Relaxed structures from a DFT study of interstitial H in amorphous In-Ga-Zn oxide (In:Ga:Zn = 1:2:1)

They can include metastable forms and reference structures, such as a clean host or a free molecule. Learned potentials proposed many of the starting structures, and made any amorphous part.

A periodic cell (Ga36HIn18O99Zn18, charge +1), relaxed in r2SCAN:
172
Lattice="12.8828 0 0 0 12.8828 0 0 0 12.8828" pbc="T T T"
O 0.091 10.539 0.03
Ga 11.182 11.097 0.009
O 11.289 0.053 0.12
O 3.696 5.702 0.235
O 3.339 2.696 0.604
Ga 1.25 9.232 0.663
O 9.418 6.83 0.813
Zn 4.862 1.439 0.915
O 12.714 5.256 0.889
Ga 4.64 7.229 0.867
In 1.745 6.309 1.024
O 6.434 6.667 1.094
In 8.256 10.521 1.14
In 11.076 8.063 1.189
O 10.312 10.063 1.215
O 8.784 1.894 1.348
Ga 9.361 3.699 1.375
Ga 6.26 4.767 1.424
Ga 2.362 12.029 1.444
Zn 12.22 0.975 1.628
O 2.474 10.218 1.566
Ga 5.338 11.336 1.612
O 6.997 12.147 1.701
O 0.35 8.076 1.783
O 4.06 12.643 1.809
O 3.267 7.518 2.041
O 7.935 4.632 2.119
O 1.084 0.166 2.223
Zn 8.169 6.855 2.292
Zn 3.3 3.768 2.392
O 5.295 9.715 2.428
O 5.921 1.751 2.5
Ga 7.627 1.05 2.592
Ga 12.494 4.42 2.574
O 10.602 3.93 2.724
O 1.762 4.934 2.653
O 8.052 9.073 2.744
O 4.973 4.78 2.758
O 12.8 2.588 2.874
Zn 3.45 9.184 2.949
O 11.122 0.336 3.257
O 11.177 7.97 3.303
Ga 1.371 1.606 3.458
Ga 0.018 8.575 3.568
O 3.003 2.353 3.655
Ga 6.466 9.122 3.782
Zn 4.624 1.273 3.906
Zn 12.576 11.955 3.927
O 8.478 2.509 4.042
O 8.871 6.562 4.002
O 0.582 10.269 3.971
O 8.118 12.769 3.987
In 10.672 2.255 4.051
O 12.411 5.434 4.124
Zn 8.322 4.458 4.156
O 10.72 10.725 4.223
Ga 5.179 5.795 4.28
O 5.459 7.633 4.324
In 9.634 8.977 4.294
Ga 9.807 12.221 4.545
In 1.579 5.76 4.572
Zn 10.757 6.138 4.704
O 3.574 12.632 4.684
O 1.173 7.777 4.785
O 3.489 9.631 4.845
O 0.708 0.651 4.877
O 6.131 10.672 4.902
O 6.676 5.173 5.207
O 3.599 5.918 5.313
O 7.76 8.736 5.385
Ga 4.416 11.169 5.386
In 7.809 1.218 5.639
O 5.645 1.794 5.615
O 10.008 0.781 5.726
O 1.413 4.072 5.819
In 1.499 9.644 5.82
Ga 2.17 0.211 5.896
O 11.261 2.966 5.942
O 9.443 5.011 5.899
O 10.308 7.765 5.979
In 8.185 6.723 6.051
In 4.126 7.885 6.058
Ga 7.408 10.378 6.208
Zn 6.318 3.636 6.347
O 8.973 11.258 6.268
O 1.536 11.57 6.625
Ga 12.815 3.593 6.753
In 3.054 3.537 6.893
O 3.089 1.434 6.976
O 7.977 2.885 7.044
Ga 4.934 0.833 7.087
Ga 11.266 1.24 7.083
O 12.689 9.398 7.104
O 4.598 11.838 7.097
Ga 9.777 3.806 7.244
O 2.987 9.106 7.341
O 7.022 0.21 7.366
Ga 11.089 8.554 7.41
O 0.155 1.843 7.477
O 4.887 3.972 7.541
O 5.392 7.145 7.51
O 11.43 12.325 7.579
O 11.872 4.731 7.791
O 6.723 9.944 7.831
Ga 9.792 11.517 7.904
O 8.047 7.133 8.142
In 0.129 11.182 8.138
O 10.171 2.18 8.287
Ga 6.572 8.226 8.414
O 10.228 9.823 8.518
Zn 5.173 5.497 8.633
In 8.042 1.551 8.749
O 1.939 3.787 8.675
In 5.982 11.706 8.787
O 11.158 7.405 8.882
Ga 3.127 10.085 8.884
O 5.204 0.907 8.958
O 9.399 4.541 8.954
Ga 12.063 5.861 9.175
O 9.065 12.578 9.23
In 1.096 1.848 9.293
O 1.835 11.325 9.292
Ga 8.312 5.869 9.488
O 0.911 6.414 9.693
Ga 2.22 5.082 9.931
O 6.65 5.178 9.899
Zn 10.573 3.334 9.977
O 3.817 6.006 9.972
O 4.406 10.883 9.956
O 5.927 8.337 10.113
O 2.844 8.663 10.076
O 0.097 9.461 10.215
O 12.815 0.048 10.282
H 9.926 0.824 10.343
Ga 4.385 1.626 10.383
O 12.425 2.714 10.438
In 10.954 8.828 10.41
O 6.949 11.122 10.537
O 2.583 1.38 10.602
O 7.407 2.231 10.573
Ga 1.188 8.032 10.562
O 4.554 3.43 10.657
Ga 4.254 7.642 10.655
Zn 8.855 11.328 10.721
O 11.476 5.144 10.775
O 10.156 1.499 11.035
Ga 6.425 3.69 10.958
O 8.832 6.623 11.069
In 0.896 11.319 11.133
O 10.555 10.654 11.231
Ga 11.992 1.132 11.501
Ga 6.059 9.675 11.529
O 1.939 4.356 11.609
Zn 3.937 11.894 11.554
O 5.069 0.738 11.911
In 12.75 4.022 12.106
Ga 10.278 5.952 12.078
O 11.358 7.572 12.056
Zn 6.674 12.534 12.062
Ga 3.801 4.079 12.271
O 4.746 8.317 12.287
O 1.599 7.85 12.364
Zn 2.03 1.549 12.484
Zn 7.803 7.372 12.535
O 7.58 9.244 12.511
O 8.512 12.134 12.493
O 2.265 12.342 12.46
Zn 9.362 0.918 12.748
O 10.134 4.159 12.677
O 5.309 11.016 12.652
O 5.873 3.915 12.758
O 0.153 1.998 12.871

A periodic cell (Ga36HIn18O99Zn18, charge +1), relaxed in HSE06:
172
Lattice="12.8828 0 0 0 12.8828 0 0 0 12.8828" pbc="T T T"
O 0.084 10.547 0.028
Ga 11.182 11.101 0.012
O 11.271 0.055 0.14
O 3.68 5.676 0.252
O 3.33 2.686 0.598
Ga 1.226 9.23 0.662
O 9.415 6.839 0.821
Zn 4.83 1.417 0.904
O 12.748 5.237 0.896
Ga 4.634 7.204 0.852
In 1.748 6.314 1.049
O 6.427 6.657 1.098
In 8.257 10.493 1.124
In 11.057 8.075 1.188
O 10.304 10.069 1.209
O 8.768 1.867 1.367
Ga 9.352 3.675 1.389
Ga 6.265 4.762 1.421
Ga 2.352 12.012 1.41
Zn 12.22 0.989 1.646
O 2.446 10.209 1.57
Ga 5.338 11.317 1.58
O 7.011 12.084 1.738
O 0.326 8.08 1.781
O 4.054 12.608 1.752
O 3.276 7.515 2.029
O 7.936 4.627 2.115
O 1.095 0.167 2.197
Zn 8.187 6.833 2.307
Zn 3.306 3.784 2.395
O 5.3 9.715 2.42
Ga 7.598 0.962 2.546
O 5.925 1.708 2.475
Ga 12.506 4.411 2.579
O 10.629 3.891 2.7
O 1.776 4.953 2.675
O 8.063 9.059 2.744
O 4.995 4.777 2.768
O 12.835 2.591 2.874
Zn 3.462 9.182 2.932
O 11.13 0.365 3.292
O 11.163 7.991 3.295
Ga 1.392 1.596 3.437
O 3.016 2.351 3.637
Ga 0.006 8.576 3.565
Ga 6.477 9.12 3.765
Zn 4.649 1.307 3.919
Zn 12.581 11.963 3.936
O 8.885 6.532 4.018
O 0.561 10.261 3.988
O 8.125 12.814 4.004
In 10.666 2.273 4.074
O 8.525 2.567 4.102
O 12.415 5.435 4.119
Zn 8.322 4.486 4.178
O 10.694 10.749 4.224
Ga 5.189 5.81 4.28
O 5.484 7.643 4.33
In 9.646 8.995 4.298
In 1.576 5.765 4.585
Ga 9.804 12.249 4.563
O 3.621 12.622 4.642
Zn 10.774 6.147 4.736
O 1.151 7.774 4.781
O 3.503 9.626 4.84
O 0.755 0.639 4.86
O 6.16 10.652 4.889
O 6.679 5.2 5.226
O 3.598 5.965 5.279
O 7.796 8.733 5.386
Ga 4.447 11.16 5.352
In 7.827 1.267 5.643
O 5.675 1.814 5.611
Ga 2.228 0.194 5.849
O 10.003 0.793 5.753
In 1.511 9.626 5.805
O 1.417 4.116 5.87
O 11.271 2.971 5.956
O 9.467 5.045 5.952
O 10.332 7.795 5.981
In 4.134 7.889 6.049
In 8.214 6.737 6.06
Ga 7.427 10.368 6.201
O 8.971 11.273 6.283
Zn 6.316 3.657 6.36
O 1.591 11.56 6.586
Ga 12.813 3.607 6.775
O 3.129 1.424 6.92
In 3.032 3.5 6.924
O 4.637 11.847 7.047
Ga 4.973 0.835 7.07
Ga 11.259 1.271 7.099
O 7.974 2.91 7.074
O 12.702 9.426 7.099
Ga 9.768 3.825 7.278
O 2.975 9.089 7.328
O 7.025 0.246 7.372
Ga 11.11 8.574 7.42
O 0.153 1.858 7.5
O 4.855 4.004 7.509
O 5.368 7.17 7.523
O 11.434 12.354 7.588
O 11.877 4.733 7.825
O 6.725 9.945 7.814
Ga 9.804 11.528 7.908
In 0.154 11.235 8.049
O 8.028 7.127 8.144
O 10.164 2.199 8.302
Ga 6.567 8.234 8.404
O 10.246 9.838 8.521
Zn 5.158 5.506 8.624
In 8.05 1.551 8.748
O 1.936 3.768 8.695
In 5.956 11.696 8.76
O 5.172 0.885 8.946
O 11.183 7.427 8.89
Ga 3.09 10.059 8.875
O 9.403 4.561 8.982
Ga 12.055 5.868 9.2
O 9.078 12.589 9.231
In 1.053 1.867 9.329
O 1.786 11.291 9.273
Ga 8.29 5.869 9.497
O 0.91 6.401 9.714
Ga 2.22 5.074 9.935
O 6.637 5.161 9.884
O 4.372 10.89 9.907
Zn 10.551 3.347 10.014
O 3.811 6.001 9.979
O 5.921 8.346 10.1
O 2.841 8.646 10.076
O 12.807 0.067 10.314
O 0.11 9.431 10.274
H 9.916 0.831 10.354
Ga 4.364 1.615 10.367
In 10.979 8.841 10.417
O 12.4 2.724 10.465
O 6.937 11.109 10.499
O 2.564 1.379 10.588
O 7.388 2.227 10.55
Ga 4.259 7.639 10.64
Ga 1.198 8.009 10.588
O 4.547 3.411 10.664
Zn 8.849 11.336 10.714
O 11.481 5.156 10.805
Ga 6.412 3.682 10.952
O 10.142 1.495 11.051
O 8.802 6.593 11.088
In 0.859 11.311 11.112
O 10.541 10.646 11.246
Ga 11.972 1.138 11.526
Ga 6.075 9.659 11.517
Zn 3.928 11.872 11.531
O 1.938 4.336 11.6
O 5.049 0.722 11.887
Zn 6.65 12.522 11.982
In 12.763 4.027 12.113
Ga 10.258 5.95 12.088
O 11.32 7.582 12.065
Ga 3.794 4.064 12.271
O 4.766 8.284 12.274
O 1.601 7.84 12.388
O 2.249 12.308 12.428
Zn 2.018 1.535 12.472
O 7.586 9.235 12.5
O 8.469 12.131 12.486
Zn 7.788 7.358 12.551
O 5.317 10.998 12.622
O 5.871 3.926 12.749
O 10.106 4.163 12.69
Zn 9.349 0.895 12.759
O 0.144 2.001 12.872
